reconstructed clean monoclinic HfO₂(001) in which each replaced O then gave way to 2 Br, at 0.9 per nm², recoil ejection of Br from the surface, outermost Br atom with 1 Br-Hf bond to the surface, 6.005 eV recoil along the outward surface normal, 1.06 nm² cell, 0 K, single trajectory / r2SCAN molecular dynamics (remark: the fragment may still share charge with the slab where its flight was stopped) / kinetic energy of the bromine atom's motion normal to the surface at 138.26 fs into the trajectory 1.21 eV